Simulation summary

formula; symmetry; system; theory; remark; result
CoPtSi; F-43m; (110) surface, 9.6 Å film; MS-B86bl; doubtful: it includes the strain energy of another functional's geometry; surface energy σ 2.12 J/m²
Mg2Sn2GeO8; C2/m; (100) surface, 15.0 Å film; r2SCAN+rVV10; -; ionization potential (IP) 6.38 eV
LaPtSbO6; P312; -; hybrid DFT (HSE06); -; formation energy per atom -1.83 eV atom⁻¹
Hf4SSe4Te3; P1; -; r2SCAN+rVV10+SOC; -; electronic density of states near the Fermi level (within about 0.4 eV) 0.187 states/eV per atom
Y2C2Se; P-1; B substituting for C (site 2 of 2), 1 in 12; hybrid DFT (HSE06); -; electronic density of states near the Fermi level (within about 0.4 eV) 0.202 states/eV per atom
In3NSb2(100) slab; I-4m2; 8.4-Å-thick slab; DFT (r2SCAN); -; electronic density of states near the Fermi level (within about 0.2 eV) 0.155 states/eV per atom
ZrTiMo2C4; C2/m; -; PET-OMat-S (machine-learned potential); without LO-TO splitting; maximum zone-center phonon frequency (no LO-TO splitting) 708 cm⁻¹
ordered In0.5Al0.5Po; I4/mcm; -; hybrid DFT (HSE06); -; formation energy per atom -0.31 eV atom⁻¹